DFT results

[HSE06@PBE] Cd3In2GeO8 [Cm]: calculated minimum direct band gap = 1.839 eV
[PBE0@PBE] Sn4Ge2HfSiO16 [Fmmm], sheared by +3.6% between the [001] and [010] axes: calculated minimum direct band gap = 3.977 eV